Calculated properties

| Formula | Space group | System | Theory | Remark | Result |
|---|---|---|---|---|---|
| Si | Fd-3m | interstitial F at the Lomer edge dislocation, Burgers vector 1/2⟨110⟩, line along ⟨110⟩, glide plane (001), core structure: 5/7 ring, one defect per 15.4 Å of line | r²SCAN | not checked against measurements; the crystal between the cell's cores is strongly sheared | +1/-1 charge-state transition energy at the dislocation core, referenced to the bulk valence band edge 0.41 eV; charge transition level ε(+1/-1) in the bulk, relative to the VBM 0.56 eV |
| gallium arsenide (GaAs) | F-43m | Fe_Ga at the Ga core of the 90° Shockley partial dislocation, Burgers vector 1/6⟨112⟩, line along ⟨110⟩, glide plane (111), core structure: glide set, with the double-period reconstruction, one defect per 16.0 Å of line | r²SCAN | not checked against measurements | charge transition level ε(0/-1) in the bulk, relative to the VBM 0.48 eV |
| SiC | P63mc | substitutional Ni on the Si site at the Si-core 30° Shockley partial in the basal plane, 4H polytype, Burgers vector 1/3⟨1-100⟩, line along ⟨11-20⟩, glide plane (0001), core structure: glide set, with its core atoms paired along the line, one defect per 12.3 Å of line | r²SCAN | not checked against measurements | 0/-1 charge-state transition energy at the dislocation core, referenced to the bulk valence band edge 1.42 eV; charge transition level ε(+1/0) in the bulk, relative to the VBM 0.33 eV; charge transition level ε(0/-1) in the bulk, relative to the VBM 0.77 eV; charge transition level ε(-1/-2) in the bulk, relative to the VBM 2.13 eV |
| gallium nitride (GaN) | P63mc | H substituting for N at an undissociated basal screw dislocation, Burgers vector 1/3⟨11-20⟩, line along ⟨11-20⟩, core structure: shuffle set, in the middle of a six-membered ring, one defect per 12.7 Å of line | r²SCAN | not checked against measurements | +2/0 charge-state transition energy at the dislocation core, referenced to the bulk valence band edge 1.23 eV; charge transition level ε(+2/0) in the bulk, relative to the VBM 1.71 eV |